Computed values

1. ordered Cd$_{0.75}$Zn$_{0.25}$Te [P$\bar{4}$3m, No. 215], small electron polaron: r2SCAN+rVV10 (remark: no self-trapped carrier was found) polaron binding energy 0.00 eV